DFT results

When Sr2AgFeO5 (Ima2) is calculated with r²SCAN+U, the largest site-resolved magnetic moment is 3.59 μ_B, the magnetization is 0.00 T, the Fermi-level spin polarization magnitude is 0.0 % and the min(E_non-FM) − EFM is -134 meV per magnetic atom.

We ran DFT-PBE on Gd2PdAu (Fm-3m) and found that its largest site-resolved magnetic moment is 6.99 μ_B, its magnetization is 0.00 T, its Fermi-level spin polarization magnitude is 0.0 % and its min(E_non-FM) − EFM is -6 meV per magnetic atom.

We ran r²SCAN+rVV10 on Cd2Mn3Fe2S8 (Cm) and found that its largest site-resolved magnetic moment is 4.08 μ_B, its magnetization is 0.18 T and its min(E_non-FM) − EFM is -286 meV per magnetic atom.

We ran r²SCAN+U on Cs2CaCoO4 (I-4) (remark: the magnetic order is undecided) and found that its largest site-resolved magnetic moment is 3.02 μ_B, its magnetization is 0.00 T and its min(E_non-FM) − EFM is 0.0 meV per magnetic atom.